Calculated properties

[SCAN] InGa3As2Sb2 (space group Pmm2): calculated band gap Eg = 0.00 eV
[r2SCAN] Pb₂LiCuS₂F₂ (space group P-4m2, tetragonal), (001) biaxial strain, ε∥ = -3.6%, ε⊥ = 0: calculated lowest direct bandgap = 1.792 eV